compound  space group  system  theory  remark  result
cubic PbIn2  No. 227  -  PET-OMat-S (machine-learned potential)  -  compression modulus 33 GPa
In2CN  R-3m  -  MACE-MPA-0 (machine-learned potential)  -  G_Hill 48.33 GPa; VRH Young's modulus 126.3 GPa; stiffness matrix element C11 172.6 GPa; stiffness matrix element C12 75.87 GPa; stiffness matrix element C13 75.13 GPa; stiffness matrix element C33 181.4 GPa
In2AlGaSb3As  Cm  -  DFT-PBEsol  -  formation energy from the elements -0.13 eV atom⁻¹
fluorite-type Sn2Pt  -  on the lattice of PtIn2  PET-OMat-S (machine-learned potential)  without LO-TO splitting  ω_max(Γ) 141 cm-1
tetragonal VTiC2  No. 123  -  DFT-PBE  -  volume per atom 9.5 Å3/atom
tetragonal SnTiCa2O6  No. 123  -  DFT (r2SCAN)  -  density ρ 4.635 g cm⁻³; average nearest-neighbor distance ⟨d_NN⟩ 2.101 Å; lattice parameter a 3.950 Å; unit-cell edge length c 7.869 Å; average nearest-neighbor distance at the 12-coordinate Ca site 2.790 Å
BaSrMn2O6  P-6m2  -  PET-OMat-S (machine-learned potential)  not the ground state  volume per atom 13.8 Å3/atom
Zn4SnSiO8  C2/m  -  LAK  doubtful  hole eff. mass (directional harmonic avg.) 2.207 mₑ